{"compound": "monoclinic Al2Te5", "space_group": "C2/m", "method": "r2SCAN+rVV10", "rms atomic displacement of aluminum per Cartesian direction at 298 K [Å]": 0.129, "rms atomic displacement of tellurium per Cartesian direction at 298 K [Å]": 0.130}
{"compound": "tetragonal BaSr3Ti4O12", "space_group": "I4mm", "method": "DFT (r2SCAN)", "remark": "has imaginary modes", "electronic part of the relative permittivity (εel)": 5.52, "real part of the refractive index": 2.35, "optical birefringence": 0.072, "reflectivity below the band gap": 0.162, "αe [Å³ per formula unit]": 35.0, "maximum polar-mode LO frequency ωLO [cm⁻¹]": 792}
{"compound": "trigonal ZnIrAsO6", "space_group": "P-31c", "system": "at 300 kelvin", "method": "DFT (r2SCAN)", "median mean free path of heat-carrying phonons [nm]": 35, "median speed of heat-carrying phonons [km s⁻¹]": 2.9, "median lifetime of heat-carrying phonons [ps]": 11}
{"compound": "hexagonal Zr2N2Se", "space_group": "P6_3/mmc", "system": "at 600 kelvin", "method": "DFT (r2SCAN)", "frequency at 50% cumulative lattice thermal conductivity for 100 nm grains [cm⁻¹]": 117, "frequency at 90% cumulative lattice thermal conductivity for 100 nm grains [cm⁻¹]": 222}
{"compound": "orthorhombic ordered ZrSe1.5S0.5", "space_group": "Pmn2_1", "system": "at 300 kelvin", "method": "r2SCAN+rVV10", "κL ∥ a (within one 100 nm grain) [W/m·K]": 5.7, "κL ∥ b (within one 100 nm grain) [W/m·K]": 4.9, "c-axis lattice thermal conductivity of a single 100 nm grain [W/m·K]": 0.86}
{"compound": "Ge3Te2Se", "space_group": "P3m1", "system": "at 300 K", "method": "r2SCAN+rVV10", "frequency at 50% cumulative lattice thermal conductivity for 100 nm grains [cm⁻¹]": 56, "frequency at 90% cumulative lattice thermal conductivity for 100 nm grains [cm⁻¹]": 130}
{"compound": "orthorhombic FePS", "space_group": "Pmn2_1", "system": "at 300 kelvin", "method": "DFT (r2SCAN)", "50% thermal conductivity accumulation frequency [cm⁻¹]": 163, "90% thermal conductivity accumulation frequency [cm⁻¹]": 280}
{"compound": "hexagonal Rb2S2", "space_group": "P-62m", "system": "at 300 kelvin", "method": "r2SCAN+rVV10", "κ_lat [W/m·K]": 1.1, "monoisotopic lattice thermal conductivity [W/m·K]": 1.1, "lattice thermal conductivity including grain-boundary scattering (100 nm grains) [W/m·K]": 0.90, "lattice heat diffusivity [mm²/s]": 0.97, "constant-volume heat capacity [MJ/(m³ K)]": 1.16, "heat-capacity-weighted anharmonic linewidth (% of frequency)": 7.4}
{"compound": "monoclinic Sr3CoRhO6", "space_group": "C2/c", "method": "r2SCAN+U", "rms vibrational amplitude of Sr in the a direction at 298 K [Å]": 0.078, "rms displacement of Sr along the b axis at 298 K [Å]": 0.075, "298 K rms displacement ⟨u_c²⟩^(1/2) of strontium atoms [Å]": 0.075, "rms vibrational amplitude of Co in the a direction at 298 K [Å]": 0.105, "rms displacement of Co along the b axis at 298 K [Å]": 0.088, "298 K rms displacement ⟨u_c²⟩^(1/2) of cobalt atoms [Å]": 0.094}
{"compound": "monoclinic BiSbTe3", "space_group": "P2_1/m", "method": "r2SCAN+SOC", "remark": "The undoped crystal's own electrons and holes change the coefficient by 10 μV/K or more up to 10¹⁸ per cm³ at 300 K, up to 10²⁰ at 600 K and up to 10²⁰ at 900 K, and the second set's often at heavier doping and lower temperature too. Those values, of which some even have their sign reversed, hang on the gap, and on giving electrons and holes the same relaxation time. r2SCAN usually makes a gap too narrow. HSE06 gives these bands a gap of 0.33 eV", "conductivity-to-relaxation-time ratio (undoped, most conductive direction, 300 K) [×10¹⁸ per Ω m s]": 0.058, "conductivity-to-relaxation-time ratio (undoped, most conductive direction, 600 K) [×10¹⁸ per Ω m s]": 1.6, "conductivity-to-relaxation-time ratio (undoped, most conductive direction, 900 K) [×10¹⁸ per Ω m s]": 5.3, "electrical conductivity divided by relaxation time (undoped, second-best conducting axis, 300 K) [×10¹⁸ per Ω m s]": 0.053, "electrical conductivity divided by relaxation time (undoped, second-best conducting axis, 600 K) [×10¹⁸ per Ω m s]": 1.2, "electrical conductivity divided by relaxation time (undoped, second-best conducting axis, 900 K) [×10¹⁸ per Ω m s]": 3.9}
{"compound": "monoclinic BaYInO4", "space_group": "P2_1/c", "method": "DFT (r2SCAN)", "rms atomic displacement of barium per Cartesian direction at 298 K [Å]": 0.089, "rms atomic displacement of yttrium per Cartesian direction at 298 K [Å]": 0.070, "rms atomic displacement of indium per Cartesian direction at 298 K [Å]": 0.067, "rms atomic displacement of oxygen per Cartesian direction at 298 K [Å]": 0.093}
{"compound": "monoclinic PrSbO4", "space_group": "P2_1/c", "method": "DFT (r2SCAN)", "highest phonon frequency ω_max [cm⁻¹]": 773, "highest zone-centre LO frequency [cm⁻¹]": 773, "mean vibrational frequency [cm⁻¹]": 355, "Debye temperature from the mean lattice vibrational frequency [K]": 680, "widest gap in the phonon density of states [cm⁻¹]": 0, "phonon zero-point energy EZP [meV/atom]": 66.0}